| formula | symmetry | theory | remark | energy of formation [eV/atom] |
|---|---|---|---|---|
| In5As4Sb | Imm2, No. 44 | LDA | - | -0.2 |
| Ta2Ti2GeSi | P4mm | r2SCAN | - | -0.5 |
| LaPdIn2 | Cmcm, No. 63 | MACE-MPA-0 (machine-learned potential) | - | -0.7 |
| MoIrCuAl3 | P2/m, No. 10 | HSE06 | doubtful: it includes the strain energy of another functional's geometry | -0.2 |
| YMn2Ga2C | P4/mmm, No. 123 | HSE06 | - | -0.2 |
| Y2PtZn | P4/mmm, No. 123 | optB86b-vdW | - | -0.8 |
| HfPt4S10 | C2/m | rVV10 | - | -0.7 |
| Sr2MgAlIn2 | Cm, No. 8 | LDA | doubtful: it includes the strain energy of another functional's geometry | -0.4 |